aqueous reaction Si(NH2)2F-NH2 + OH⁻ (Si–N scission, SiN_x cluster model), 3 additional explicit water molecules, 1 M etchant, associative mechanism
functional: LC-ωPBE-D3(BJ)/SMD//B3LYP-D4
remark: this method missed its lab check; ωB97M-V's Si-N barriers are far below those from measured etch rates
Gibbs energy barrier at 25 °C (largest rise from the reactants or any minimum reached first): 70.9 kJ/mol
log10 of the Eyring rate per bond in s⁻¹ (25 °C, 1 mol/L of etchant): 0.4

H2SO4-induced splitting of Ga(OH)2(H2O)-NHGa(OH)2(H2O) (GaN model cluster) at its Ga–N bond under aqueous conditions, via initial addition of the incoming ligand to the metal, 1 M etchant as a preformed complex, 3 added explicit waters
functional: r2SCAN-D4/SMD//B3LYP-D4
remark: this method missed its lab check; the metal has fewer neighbors than in many solids, so may react far more easily than its film; the metal may hold too few waters; ωB97M-V's barriers on metals are below measured ones; forms with a further bridge, which can be much lower, were left out
Gibbs energy barrier at 25 °C (largest rise from the reactants or any minimum reached first): 67.7 kJ/mol
log10 of the Eyring rate per bond in s⁻¹ (25 °C, 1 mol/L of preassociated etchant): 0.9

aqueous Si-C bond scission in Si(OSiH3)3-CH3 (low-k OSG cluster model) by 2 HF, associative mechanism, not the lowest pathway located, 3 additional explicit waters, preformed etchant complex at 1 mol/L
functional: LC-ωPBE-D3(BJ)/SMD//B3LYP-D4
remark: this method missed its lab check
Gibbs energy barrier at 25 °C (largest rise from the reactants or any minimum reached first): 185.2 kJ/mol

aqueous Si–N cleavage of the Si(OH)3-NHSiH3 cluster model of SiN_x with water as the reactant and H2SO4 as the promoter, 3 more waters included explicitly, 1 mol dm⁻³ etchant with its components already associated, proceeds associatively
functional: LC-ωPBE-D3(BJ)/SMD//B3LYP-D4
remark: this method missed its lab check; ωB97M-V's Si-N barriers are far below those from measured etch rates
Gibbs energy barrier at 25 °C (largest rise from the reactants or any minimum reached first): 28.3 kJ/mol
log10 of the Eyring rate per bond in s⁻¹ (25 °C, 1 mol/L of preassociated etchant): 7.8

aqueous SiF3-H + H2O reaction (Si-H cleavage), associative mechanism, in pure water, 3 extra water molecules treated explicitly
functional: ωB97M-V/C-PCM//B3LYP-D4
remark: this method missed its lab check
Gibbs energy barrier at 25 °C (largest rise from the reactants or any minimum reached first): 70.5 kJ/mol
log10 of the Eyring rate per bond in s⁻¹ (25 °C, in pure water): 0.4

In-N bond breaking by OH⁻(aq) in InN modeled as an In(OH)F(H2O)-NHIn(OH)2(H2O) cluster, reactants plus 3 explicit H2O, etchant conc. 1 M, hydrolysis route
functional: ωB97M-V/SMD//B3LYP-D4
remark: this method missed its lab check; the metal has fewer neighbors than in many solids, so may react far more easily than its film; the metal may hold too few waters; ωB97M-V's barriers on metals are below measured ones; forms with a further bridge, which can be much lower, were left out
Gibbs energy barrier at 25 °C (largest rise from the reactants or any minimum reached first): 60.4 kJ/mol
log10 of the Eyring rate per bond in s⁻¹ (25 °C, 1 mol/L of etchant): 2.2

Si-N bond-breaking step for H-rich SiN_x:H or polysilazane (cluster model SiH(NH2)2-NHSiH3) reacting with H3PO4 in water, 3 additional explicit water molecules, 1 M etchant, associative mechanism
functional: ωB97M-V/SMD//B3LYP-D4
remark: this method missed its lab check; probably overstates the barrier, as another protonated group would leave first; ωB97M-V's Si-N barriers are far below those from measured etch rates
Gibbs energy barrier at 25 °C (largest rise from the reactants or any minimum reached first): 24.4 kJ/mol
log10 of the Eyring rate per bond in s⁻¹ (25 °C, 1 mol/L of etchant): 8.5

aqueous cleavage of the Si-H bond of Si(SiH3)(NH2)(OH)-H (a cluster model of silicon with nitrogen) by HF2⁻, 3 additional explicit H₂O, etchant at 1 mol L⁻¹, alternative pathway (associative) rather than the lowest found
functional: LC-ωPBE-D3(BJ)/SMD//B3LYP-D4
remark: this method missed its lab check
Gibbs energy barrier at 25 °C (largest rise from the reactants or any minimum reached first): 78.0 kJ/mol

the aqueous cleavage of the Si-H bond of Si(GeH3)2F-H (a cluster model of SiGe) by F⁻, 3 further explicit waters, etchant at 1 mol/L, associative path
functional: r2SCAN-D4/SMD//B3LYP-D4
remark: this method missed its lab check
Gibbs energy barrier at 25 °C (largest rise from the reactants or any minimum reached first): 76.1 kJ/mol
log10 of the Eyring rate per bond in s⁻¹ (25 °C, 1 mol/L of etchant): -0.5

the aqueous cleavage of the Si-O bond of Si(OH)F2-OH by HF, 3 further explicit waters, etchant at 1 mol/L, associative path
functional: ωB97M-V/SMD//B3LYP-D4
remark: this method missed its lab check
Gibbs energy barrier at 25 °C (largest rise from the reactants or any minimum reached first): 31.8 kJ/mol
log10 of the Eyring rate per bond in s⁻¹ (25 °C, 1 mol/L of etchant): 7.2
log10 of the second-order Eyring rate constant per bond in L mol⁻¹ s⁻¹ (25 °C, dilute limit): 7.2

aqueous Si–N cleavage of the Si(NHSiH3)3-NH2 cluster model of SiN_x with water as the reactant and HF as the promoter, 3 additional explicit H₂O, etchant at 1 mol L⁻¹, alternative pathway (associative) rather than the lowest found
functional: ωB97M-V/C-PCM//B3LYP-D4
remark: this method missed its lab check; ωB97M-V's Si-N barriers are far below those from measured etch rates
Gibbs energy barrier at 25 °C (largest rise from the reactants or any minimum reached first): 85.4 kJ/mol

aqueous cleavage of the Ti-N bond of Ti(OH)3-NHTi(OH)3 (a cluster model of the oxidised surface of a nitride of Ti) by NH2OH (by its O), microsolvated by 3 extra waters, 1 mol/L etchant, metal binds the entering ligand first
functional: LC-ωPBE-D3(BJ)/SMD//B3LYP-D4
remark: this method missed its lab check; rough, as its top isn't a saddle; the metal has fewer neighbors than in many solids, so may react far more easily than its film; the metal may hold too few waters; ωB97M-V's barriers on metals are below measured ones; forms with a further bridge, which can be much lower, were left out
Gibbs energy barrier at 25 °C (largest rise from the reactants or any minimum reached first): 34.0 kJ/mol
log10 of the Eyring rate per bond in s⁻¹ (25 °C, 1 mol/L of etchant): 6.8

Si–Si oxidation by HO2⁻(aq) in silicon modeled as the SiHF2-SiH3 cluster, microsolvated by 3 additional H2O, etchant at 1 M, multistep oxidative route, not the lowest identified
functional: ωB97M-V/C-PCM//B3LYP-D4
remark: this method missed its lab check; rough, as a constrained structure stands in for a saddle
Gibbs energy barrier at 25 °C (largest rise from the reactants or any minimum reached first): 77.7 kJ/mol

Ti–O bond cleavage in TiF3-OTi(OH)3 (a cluster model of TiO2) by F⁻ in aqueous solution, microsolvated by 3 extra waters, 1 mol/L etchant, metal binds the entering ligand first
functional: r2SCAN-D4/SMD//B3LYP-D4
remark: this method missed its lab check; the metal has fewer neighbors than in many solids, so may react far more easily than its film; the metal may hold too few waters; ωB97M-V's barriers on metals are below measured ones; forms with a further bridge, which can be much lower, were left out
Gibbs energy barrier at 25 °C (largest rise from the reactants or any minimum reached first): 45.2 kJ/mol
log10 of the Eyring rate per bond in s⁻¹ (25 °C, 1 mol/L of etchant): 4.9

HF-induced splitting of GeHF2-SiH3 (SiGe model cluster) at its Ge–Si bond under aqueous conditions, 3 additional explicit H₂O, etchant at 1 mol L⁻¹, alternative pathway (associative) rather than the lowest found
functional: ωB97M-V/C-PCM//B3LYP-D4
remark: this method missed its lab check; ωB97M-V's barriers for Ge and SiGe are far above those from measured etch rates
Gibbs energy barrier at 25 °C (largest rise from the reactants or any minimum reached first): 192.1 kJ/mol

HF-induced splitting of Si(OSiH3)F2-OSiH3 (SiO2 model cluster) at its Si–O bond under aqueous conditions, 3 additional explicit water molecules, 1 M etchant, associative mechanism
functional: ωB97M-V/SMD//B3LYP-D4
remark: this method missed its lab check
Gibbs energy barrier at 25 °C (largest rise from the reactants or any minimum reached first): 42.0 kJ/mol
log10 of the Eyring rate per bond in s⁻¹ (25 °C, 1 mol/L of etchant): 5.4
log10 of the second-order Eyring rate constant per bond in L mol⁻¹ s⁻¹ (25 °C, dilute limit): 5.4

Si–C bond-breaking reaction of Si(OH)3-CH2SiH3 (a cluster modeling SiC or SiCO) with F⁻ in water, 2 additional explicit water molecules, 1 M etchant, associative mechanism
functional: r2SCAN-D4/SMD//B3LYP-D4
remark: this method missed its lab check
Gibbs energy barrier at 25 °C (largest rise from the reactants or any minimum reached first): 116.4 kJ/mol
log10 of the Eyring rate per bond in s⁻¹ (25 °C, 1 mol/L of etchant): -7.6

aqueous cleavage of the B-O bond of B(OH)2-OPO(OH)2 (a cluster model of borophosphosilicate glass) by HF with H3O⁺, associative mechanism, not the lowest pathway located, 3 additional explicit waters, preformed etchant complex at 1 mol/L
functional: r2SCAN-D4/SMD//B3LYP-D4
remark: this method missed its lab check
Gibbs energy barrier at 25 °C (largest rise from the reactants or any minimum reached first): 29.1 kJ/mol

Ge-S bond breaking by OH⁻(aq) in GeS2 modeled as a GeH2(OH)-SGeH3 cluster, 3 additional explicit water molecules, 1 M etchant, associative mechanism
functional: LC-ωPBE-D3(BJ)/SMD//B3LYP-D4
remark: this method missed its lab check
Gibbs energy barrier at 25 °C (largest rise from the reactants or any minimum reached first): 50.6 kJ/mol
log10 of the Eyring rate per bond in s⁻¹ (25 °C, 1 mol/L of etchant): 3.9

aqueous cleavage of the Si-Si bond of SiH3-SiH3 (a cluster model of silicon) by F⁻, 3 additional explicit water molecules, 1 M etchant, associative mechanism
functional: ωB97M-V/C-PCM//B3LYP-D4
remark: this method missed its lab check
Gibbs energy barrier at 25 °C (largest rise from the reactants or any minimum reached first): 81.3 kJ/mol
log10 of the Eyring rate per bond in s⁻¹ (25 °C, 1 mol/L of etchant): -1.4

aqueous Si–N bond cleavage by HF2⁻ at a Si(OH)-NH corner site of the Si4(NH)6 cage model of silicon nitride (other corners H-terminated), 3 additional explicit water molecules, 1 M etchant, direct pathway without adduct formation
functional: r2SCAN-D4/SMD//B3LYP-D4
remark: this method missed its lab check; ωB97M-V's Si-N barriers are far below those from measured etch rates
Gibbs energy barrier at 25 °C (largest rise from the reactants or any minimum reached first): 27.7 kJ/mol
log10 of the Eyring rate per bond in s⁻¹ (25 °C, 1 mol/L of etchant): 7.9

Ge–O bond cleavage in Ge(OGeH3)(OH)2-OGeH3 (a cluster model of GeO2) by F⁻ in aqueous solution, 3 additional explicit H₂O, etchant at 1 mol L⁻¹, alternative pathway (associative) rather than the lowest found
functional: LC-ωPBE-D3(BJ)/SMD//B3LYP-D4
remark: this method missed its lab check
Gibbs energy barrier at 25 °C (largest rise from the reactants or any minimum reached first): 82.3 kJ/mol

Si-N bond-breaking reaction between the SiON model cluster Si(OSiH3)2(OH)-NHSiH3 and water in aqueous solution, neat H₂O, 3 added explicit H₂O, associative route other than the lowest-lying one located
functional: ωB97M-V/SMD//B3LYP-D4
remark: this method missed its lab check; ωB97M-V's Si-N barriers are far below those from measured etch rates
Gibbs energy barrier at 25 °C (largest rise from the reactants or any minimum reached first): 83.1 kJ/mol

Si–Cl bond cleavage in SiCl3-Cl by HF2⁻ in aqueous solution, 3 additional explicit water molecules, 1 M etchant, associative mechanism
functional: DLPNO-CCSD(T)/CBS//B3LYP-D4 plus ωB97M-V/SMD solvation
remark: this method missed its lab check
Gibbs energy barrier at 25 °C (largest rise from the reactants or any minimum reached first): 45.7 kJ/mol
log10 of the Eyring rate per bond in s⁻¹ (25 °C, 1 mol/L of etchant): 4.8

F⁻-mediated Ge–Ge scission of Ge(GeH3)(SiH3)(OH)-GeH3 (a cluster representing SiGe) in aqueous medium, 3 additional explicit water molecules, 1 M etchant, direct pathway without adduct formation
functional: PBE0-D3(BJ)/SMD//B3LYP-D4
remark: this method missed its lab check; ωB97M-V's barriers for Ge and SiGe are far above those from measured etch rates
Gibbs energy barrier at 25 °C (largest rise from the reactants or any minimum reached first): 131.5 kJ/mol
log10 of the Eyring rate per bond in s⁻¹ (25 °C, 1 mol/L of etchant): -10.2

the aqueous cleavage of the Ta-O bond of TaO(OH)2-OTaO(OH)2 (a cluster model of Ta2O5) by NH2OH (by its O), 3 further explicit waters, etchant at 1 mol/L, a path on which the metal first binds the new group
functional: PBE0-D3(BJ)/SMD//B3LYP-D4
remark: this method missed its lab check; the metal has fewer neighbors than in many solids, so may react far more easily than its film; the metal may hold too few waters; ωB97M-V's barriers on metals are below measured ones; forms with a further bridge, which can be much lower, were left out
Gibbs energy barrier at 25 °C (largest rise from the reactants or any minimum reached first): 45.7 kJ/mol
log10 of the Eyring rate per bond in s⁻¹ (25 °C, 1 mol/L of etchant): 4.8

aqueous cleavage of the Si-N bond of Si(NH2)2F-NHSiH3 (a cluster model of silicon nitride) by water (helped by NH4⁺), 3 additional explicit water molecules, 1 M etchant, associative mechanism
functional: ωB97M-V/SMD//B3LYP-D4
remark: this method missed its lab check; ωB97M-V's Si-N barriers are far below those from measured etch rates
Gibbs energy barrier at 25 °C (largest rise from the reactants or any minimum reached first): 45.7 kJ/mol
log10 of the Eyring rate per bond in s⁻¹ (25 °C, 1 mol/L of etchant): 4.8
log10 of the second-order Eyring rate constant per bond in L mol⁻¹ s⁻¹ (25 °C, dilute limit): 4.8

aqueous Si–N bond cleavage by F⁻ at a SiF-NH corner site of the Si4(NH)6 cage model of silicon nitride (other corners H-terminated), 3 additional explicit water molecules, 1 M etchant, associative mechanism
functional: ωB97M-V/C-PCM//B3LYP-D4
remark: this method missed its lab check; ωB97M-V's Si-N barriers are far below those from measured etch rates
Gibbs energy barrier at 25 °C (largest rise from the reactants or any minimum reached first): 61.8 kJ/mol
log10 of the Eyring rate per bond in s⁻¹ (25 °C, 1 mol/L of etchant): 2.0

aqueous oxidation of the Si-Si bond of SiH2(OH)-Si(SiH3)(GeH3)2 (a cluster model of SiGe) by peracetic acid, explicit solvation by 3 further H2O, 1 mol/L etchant, a pathway other than the lowest identified, oxidation proceeding in one step
functional: LC-ωPBE-D3(BJ)/SMD//B3LYP-D4
remark: this method missed its lab check
Gibbs energy barrier at 25 °C (largest rise from the reactants or any minimum reached first): 107.0 kJ/mol

HF-induced splitting of Si(CH3)(OH)2-NHSiH3 (SiCN model cluster) at its Si–N bond under aqueous conditions, 3 additional explicit water molecules, 1 M etchant, associative mechanism
functional: LC-ωPBE-D3(BJ)/SMD//B3LYP-D4
remark: this method missed its lab check; ωB97M-V's Si-N barriers are far below those from measured etch rates
Gibbs energy barrier at 25 °C (largest rise from the reactants or any minimum reached first): 50.8 kJ/mol
log10 of the Eyring rate per bond in s⁻¹ (25 °C, 1 mol/L of etchant): 3.9

the aqueous cleavage of the Ge-Si bond of GeH2(SiH3)-SiH3 (a cluster model of SiGe) by HF with HCl, 3 further explicit waters, etchant at 1 mol/L, its parts already together, direct path with no adduct
functional: ωB97M-V/SMD//B3LYP-D4
remark: this method missed its lab check; ωB97M-V's barriers for Ge and SiGe are far above those from measured etch rates
Gibbs energy barrier at 25 °C (largest rise from the reactants or any minimum reached first): 172.9 kJ/mol
log10 of the Eyring rate per bond in s⁻¹ (25 °C, 1 mol/L of preassociated etchant): -17.5

the aqueous cleavage of the Ge-Ge bond of Ge(SiH3)2(OH)-GeH3 (a cluster model of SiGe) by HF2⁻, 3 further explicit waters, etchant at 1 mol/L, an alternative to the lowest path found, direct path with no adduct
functional: PBE0-D3(BJ)/SMD//B3LYP-D4
remark: this method missed its lab check; ωB97M-V's barriers for Ge and SiGe are far above those from measured etch rates
Gibbs energy barrier at 25 °C (largest rise from the reactants or any minimum reached first): 154.7 kJ/mol